Computed values

Calculations on the Ni-Cu-In compound Ni2Cu3In5 (No. 8) with HSE06 (remark: doubtful: it includes the strain energy of another functional's geometry) yield a formation energy of -0.14 eV per atom.
Calculations on the Y-Ru-Ag compound Y5RuAg4 (No. 123) with r²SCAN yield a formation energy of -0.36 eV per atom.
With GGA-PBEsol, we obtain for the Ir-Pt-Ni-Al compound IrPtNi3Al5 (No. 99) a formation energy of -0.77 eV per atom.
With MACE-MPA-0 (machine-learned potential), we obtain for RuO2 (P42/mnm) a formation energy of -1.17 eV per atom. In the lab, it shows a formation enthalpy of -72.8 kcal/mol, or -1.05 eV/atom (298 K).
Calculations on the La-Ni-Rh-Sn compound LaNiRhSn2 (No. 129) with PET-OMat-S (machine-learned potential) yield a formation energy of -0.68 eV per atom.
With HSE06, we obtain for ordered BaPb3Se2.5S1.5 (No. 139) a formation energy of -0.98 eV per atom.
With HSE06, we obtain for the Ca-Zn-Cd compound Ca3Zn2Cd2 (No. 71) a formation energy of -0.26 eV per atom.
Calculations on BaCuAsS4 (I-4) with WC (remark: doubtful: it includes the strain energy of another functional's geometry) yield a formation energy of -0.69 eV per atom.
Calculations on yttrium pyrogermanate (No. 12) with GGA-PBEsol yield a formation energy of -2.71 eV per atom.
Calculations on ordered Hf0.75Zr0.25O2 (No. 6) with GGA-PBEsol yield a formation energy of -3.57 eV per atom.
Calculations on antifluorite dimagnesium carbide with BEEF-vdW yield a formation energy of 0.21 eV per atom.
With WC, we obtain for the Ru-Ir compound Ru9Ir (No. 187) (remark: doubtful: it includes the strain energy of another functional's geometry) a formation energy of -0.01 eV per atom.
With PET-OMAD-S (machine-learned potential), we obtain for the Lu-Au compound Lu3Au5 (No. 189) a formation energy of -0.74 eV per atom.
Calculations on HgZn5Se2Te4 (P3) with r²SCAN yield a formation energy of -0.55 eV per atom.
With PET-OMat-S (machine-learned potential), we obtain for ordered Sn2Cd0.5Hg0.5SeTe2 (No. 5) a formation energy of -0.28 eV per atom.
With LDA, we obtain for SrCuBi (P63/mmc) (remark: doubtful: it includes the strain energy of another functional's geometry) a formation energy of -0.54 eV per atom.
With rev-vdW-DF2, we obtain for the aluminum indium gallium selenide Al4InGaSe6 (No. 8) a formation energy of -0.67 eV per atom.
With GGA-PBEsol, we obtain for ordered Hf2.5Zr0.5ZnO (No. 38) a formation energy of -1.20 eV per atom.
Calculations on the Cu-Ni-In-Sn compound Cu4Ni2InSn (No. 74) with HSE06 yield a formation energy of -0.09 eV per atom.
Calculations on the Sr-Au-Sn compound Sr3Au2Sn4 (No. 12) with rVV10 (remark: doubtful: it includes the strain energy of another functional's geometry) yield a formation energy of -0.63 eV per atom.
Calculations on Bi2Ba2O2Te3 (No. 12) with GGA-PBEsol yield a formation energy of -1.41 eV per atom.
Calculations on the scandium zinc telluride Sc6ZnTe2 (No. 189) with r²SCAN yield a formation energy of -0.73 eV per atom.
With GGA-PBEsol, we obtain for TiNi6Si2Ge2 (No. 38) a formation energy of -0.56 eV per atom.
Calculations on the Ca-Ag-Ga compound CaAg2Ga (No. 62) with GGA-PBEsol yield a formation energy of -0.34 eV per atom.